DFT results

compound	case	functional	remark	E$_{onset}$(with defect) − E$_{onset}$(without defect) for the same atom's O K-edge absorption [eV]	shift in the center of gravity of the O K-edge absorption relative to the same atom without the defect [eV]
amorphous In-Ga oxide (In:Ga = 1:2)	O atom (of a hydroxyl; neighbours Ga at 1.92 Å (which has 5 O), Ga at 2.04 Å (5 O); H at 0.973 Å; 0.97 Å from the defect) at interstitial H (charge +1; as a hydroxyl; nearest metals Ga at 2.4 Å, Ga at 2.4 Å, Ga at 2.7 Å, Ga at 2.8 Å and Ga at 3.0 Å)	LAK with a full core hole on r²SCAN geometries	such values missed their lab check; a learned potential made the glass; includes a lasting rearrangement of the glass	1.60	0.90
reduced-density amorphous InGaZnO$_4$ (ρ = 5.24 g cm⁻³)	O atom (neighbours Ga at 1.75 Å (which has 3 O), Ga at 1.90 Å (4 O), Zn at 1.96 Å (4 O); 2.95 Å from the defect) at an O vacancy (charge +2; the missing O was bonded to 2 In and 1 Ga; nearest metals In at 2.4 Å, Ga at 2.5 Å, In at 2.6 Å, Ga at 3.2 Å and In at 3.4 Å)	LAK with a full core hole on r²SCAN geometries	such values missed their lab check; a learned potential made the glass	-1.59	-0.02
amorphous In-Zn oxide (In:Zn = 5:1)	O atom (of a hydroxyl; neighbours In at 2.13 Å (which has 6 O), In at 2.29 Å (5 O), In at 2.36 Å (6 O); H at 0.968 Å; 0.97 Å from the defect) at interstitial H (charge +1; as a hydroxyl; nearest metals In at 2.5 Å, In at 2.6 Å, In at 2.7 Å, In at 2.8 Å and In at 3.2 Å)	LAK with a full core hole on r²SCAN geometries	such values missed their lab check; a learned potential made the glass	1.74	0.83